Simulation summary

| formula | symmetry | functional | density [g/cm³] | mean distance to the nearest neighbour [Å] | lattice constant a [Å] | lattice constant c [Å] | mean distance from the Ga site to its 12 nearest neighbours [Å] |
|---|---|---|---|---|---|---|---|
| Sr3ZnGa3Si2 | P-62m | r2SCAN | 4.705 | 2.867 | 7.287 | 4.556 | 3.199 |